Simulation summary

Crystal & Theory & Remark & E$_{a}$ for hopping along the fast-diffusion direction [eV] \\
\hline
single Cu adatom on Cu(111) at −3% biaxial strain & PBEsol & not checked against measurements & 0.042 \\
a single Ru adatom on Ru(0001) with Zr in a quarter of its top layer & RPBE & not checked against measurements; the added element's arrangement is assumed & 1.155 \\
single Cl adatom on the W(110) surface & RPBE & the same calculation in r2SCAN+rVV10 missed its lab check on barriers & 0.127 \\